ωB97M-V//r²SCAN+rVV10 run on F-terminated α-Al₂O₃(0001) (15.3 F/nm²), reaction Al* + 3 F* + 2 SiBr4(g) → Al vacancy + AlFBr2(g) + 2 SiFBr3(g) at a top Al atom (originally bonded to 3 O and 3 F), lateral cell area of 1.37 nm² (remark: r2SCAN+rVV10 missed its lab check on which materials etch) finished: overall reaction energy per atom removed = 4.03 eV